Computed values

formula  space group  system  functional  remark  result
Hg₂Cd₂ZnTe₅  I-4m2  Ne at an interstitial site  r2SCAN+rVV10  -  Ne binding energy (one added atom) -0.43 eV; change in cell volume induced by one extra neon atom 8.0 Å³; total magnetic moment of the cell with one extra Ne atom relative to the pristine cell 0.00 Bohr magnetons
Ir₃Si₂  P-3m1  Ne at an interstitial site  r2SCAN meta-GGA  -  Ne binding energy (one added atom) -4.18 eV; change in cell volume induced by one extra neon atom 7.3 Å³; total magnetic moment of the cell with one extra Ne atom relative to the pristine cell 0.00 Bohr magnetons
ScNi₃As₂  C2/m  Ne at an interstitial site  r2SCAN meta-GGA  -  Ne binding energy (one added atom) -3.65 eV; change in cell volume induced by one extra neon atom 15.4 Å³; total magnetic moment of the cell with one extra Ne atom relative to the pristine cell 0.00 Bohr magnetons
YSi₃  I4/mmm  Ne at an interstitial site  r2SCAN meta-GGA  with the framework broken  Ne binding energy (one added atom) -3.11 eV
Y₄CoGa₁₂  Im-3m  Ne at an interstitial site  r2SCAN meta-GGA  with one Ga atom pushed out of its site, with the framework broken  Ne binding energy (one added atom) -3.66 eV
Gd2Mo3O12  P-421m  interstitial Ne  r2SCAN meta-GGA  -  Ne binding energy (one added atom) 0.07 eV; change in cell volume induced by one extra neon atom 0.9 Å³; total magnetic moment of the cell with one extra Ne atom relative to the pristine cell 0.00 Bohr magnetons
BaSrO2  R-3m  interstitial Ne  r2SCAN meta-GGA  -  Ne binding energy (one added atom) -1.88 eV; change in cell volume induced by one extra neon atom 15.4 Å³; total magnetic moment of the cell with one extra Ne atom relative to the pristine cell 0.00 Bohr magnetons
La₃Co  Pnma  Ne at an interstitial site  r2SCAN meta-GGA  -  Ne binding energy (one added atom) -1.69 eV; change in cell volume induced by one extra neon atom 19.4 Å³; total magnetic moment of the cell with one extra Ne atom relative to the pristine cell 1.12 Bohr magnetons
SrLaNi₈B₂  P6/mmm  Ne at an interstitial site  r2SCAN meta-GGA  -  Ne binding energy (one added atom) -4.43 eV; change in cell volume induced by one extra neon atom 11.1 Å³; total magnetic moment of the cell with one extra Ne atom relative to the pristine cell 0.00 Bohr magnetons
Ag4Zn3Al2  P-1  interstitial Ne  r2SCAN meta-GGA  with one Zn atom pushed out of its site, with the framework broken  Ne binding energy (one added atom) -3.69 eV
Cu₂ZrSn  P6₃/mmc  Ne at an interstitial site  r2SCAN meta-GGA  -  Ne binding energy (one added atom) -4.28 eV; change in cell volume induced by one extra neon atom 13.4 Å³; total magnetic moment of the cell with one extra Ne atom relative to the pristine cell 0.00 Bohr magnetons
Hg4BeSe5  I-4  interstitial Ne  r2SCAN+rVV10  -  Ne binding energy (one added atom) -0.58 eV; change in cell volume induced by one extra neon atom 7.3 Å³; total magnetic moment of the cell with one extra Ne atom relative to the pristine cell 0.00 Bohr magnetons
Nb2Te3  C2/m  interstitial Ne  r2SCAN+rVV10  for that concentration alone  Ne binding energy (one added atom) -1.48 eV
Sc₄Bi₃Te  Cmmm  Ne at an interstitial site  r2SCAN+rVV10  -  Ne binding energy (one added atom) -2.88 eV; change in cell volume induced by one extra neon atom 20.5 Å³; total magnetic moment of the cell with one extra Ne atom relative to the pristine cell 0.00 Bohr magnetons